Simulation summary

According to rev-vdW-DF2, the CH3O adsorbate on a Si/Ti-terminated (131) slab of C54-type TiSi2 (bulk axes a < b < c) (remark: this method missed its lab check) has a formation energy referenced to gas-phase CH4, H2O and H2 of -0.66 eV.
According to PBEsol ΔSCF on HSE06 geometries, an Al atom (bonded to 1 H at 1.66 Å and 5 O at 1.84 to 2.23 Å; bonded to the added H; 2.0 Å into the amorphous Al2O3 from the interface) at interstitial H (charge -1; 1.5 Å into the amorphous Al2O3 from the interface) in a stack of a-Al2O3 on a-SiO2 (remark: atoms' shifts narrowly missed their lab check; one small model of the interface; the frozen core made Al's shifts 12% off in test molecules) has an Al 2p core-level shift relative to the same atom in the defect-free structure of -0.91 eV, an initial-state component of the Al 2p CLS vs. the same atom in the defect-free cell of -0.69 eV and a core-hole screening contribution to the Al 2p shift with respect to the same atom in the absence of the defect of -0.22 eV.
According to ωB97M-V//PBE0-D3(BJ), the gas-phase reaction Zr(NMe2)3(OMe) → ZrH(NMe2)3 + HCHO (remark: not checked against measurements; the saddle lies below the separated products) has an enthalpy of activation, ΔH‡, at T = 298 K for one step of 235.9 kJ/mol, a one-step Gibbs energy of the transition state relative to the reactants at 298 K and 1 bar of 239 kJ/mol, a one-step Gibbs energy of the transition state relative to the reactants at 500 K and 1 bar of 240 kJ/mol and a one-step Gibbs energy of the transition state relative to the reactants at 700 K and 1 bar of 240 kJ/mol.
According to r2SCAN + T-matrix and Boltzmann transport, Te_C in 3C-silicon carbide (charge +1, 1 unpaired electron, no free-carrier scattering, 1e20 defects/cm³) (remark: this method missed its lab check on dopants that give free carriers; the defect's scattering is probably a little low; leaves out scattering by the defect's spin or reorientation; may not be converged in the phonon mesh) has a κ_lat at 300 K with the defect modeled as a pure force-constant perturbation of 307 W/m-K.